Simulation summary

crystal, system, method, remark, Si(attacked)–F(molecule) distance [Å]
a-Si:H with 10 at.% H (H12Si108 model), "reaction Si-H + HF → Si-F + H2 of one molecule with one Si-H bond, at one 1.5 Å bond picked for a low product, with the attacked Si bonded to 1 H and 3 Si, and the leaving H to 1 Si, in the product", r2SCAN+rVV10, a learned potential made the glass, 1.63
silicon-rich hydrogenated amorphous silicon nitride (SiN:H) with 13% H (modelled as Si52N56H16), "reaction Si-H + HF → Si-F + H2 of one molecule with one Si-H bond, at one 1.47 Å bond picked as typical, with the attacked Si bonded to 1 H and 3 N, and the leaving H to 1 Si, in the product", r2SCAN+rVV10, the glass is a bond-switching model, 1.59